Computed values

Crystal & Symmetry & Method & DOS at EF with SOC [per eV per atom] \\
\hline
AgBi2SnS5 & Cmc21, orthorhombic & r2SCAN+rVV10 & 0.32 \\